Computed values

- Cs2GeTe4 (space group Pnma): HSE06 calculated smallest direct band-gap energy Eg,dir 1.14 eV
- Mo3Y2O12 (space group Pba2): HSE06 calculated smallest direct band-gap energy Eg,dir 5.04 eV, calculated fundamental gap including spin–orbit effects 5.03 eV; vs experimental value: Mo3Y2O12 (phase not stated): optical gap 4.1 eV (undoped, sol-gel sample, absorbs water, optical absorption)
- BaHf(BO3)2 (space group R-3): HSE06 calculated smallest direct band-gap energy Eg,dir 6.70 eV, calculated fundamental gap including spin–orbit effects 6.69 eV, density ρ 5.49 g/cc, energy above the convex hull of competing phases -34 meV atom⁻¹
- K2P (space group R-3m): HSE06 calculated smallest direct band-gap energy Eg,dir 0.89 eV
- BaMg8Cd3S12 (space group P1): r2SCANh calculated smallest direct band-gap energy Eg,dir 3.63 eV, calculated fundamental gap including spin–orbit effects 3.54 eV, density ρ 3.00 g/cc, energy above the convex hull of competing phases 72 meV atom⁻¹
- Ba3Si6O12N2 (space group P-3): HSE06 calculated smallest direct band-gap energy Eg,dir 6.61 eV, calculated fundamental gap including spin–orbit effects 6.35 eV; vs experimental value: optical gap 5.25 eV (powder, Tauc plot with exponent 1/2, diffuse reflectance)
- ZrSe3 (space group P21/m): HSE06 calculated smallest direct band-gap energy Eg,dir 1.10 eV, calculated fundamental gap including spin–orbit effects 0.64 eV; vs experimental value: optical gap 1.2 eV (ZrSe3 type, optical absorption)
- SrNH (space group Pnma): HSE06 calculated smallest direct band-gap energy Eg,dir 3.18 eV
- CaAsP2 (space group P-1): HSE06 calculated smallest direct band-gap energy Eg,dir 0.36 eV, calculated fundamental gap including spin–orbit effects 0.36 eV
- VK2S2F (space group P-3m1): HSE06 calculated smallest direct band-gap energy Eg,dir 2.17 eV
- W2TmCsO8 (space group C2/c): HSE06 (remark: 4f levels left out) calculated smallest direct band-gap energy Eg,dir 5.01 eV, calculated fundamental gap including spin–orbit effects 4.95 eV
- ZnLa2BaO5 (space group Pnma): HSE06 calculated smallest direct band-gap energy Eg,dir 4.57 eV
- SrGaO4B (space group Pnma): HSE06 calculated smallest direct band-gap energy Eg,dir 5.55 eV, calculated fundamental gap including spin–orbit effects 5.44 eV, density ρ 4.74 g/cc, energy above the convex hull of competing phases 54 meV atom⁻¹
- HgF2 (space group Fm-3m): HSE06 calculated smallest direct band-gap energy Eg,dir 2.90 eV
- FeTe (space group Cmme): HSE06 calculated smallest direct band-gap energy Eg,dir 1.13 eV
- Tl2SiSe3 (space group P-1): HSE06 calculated smallest direct band-gap energy Eg,dir 2.22 eV, calculated fundamental gap including spin–orbit effects 1.97 eV; vs experimental value: Tl2SiSe3 (phase not stated): band gap 2.1 eV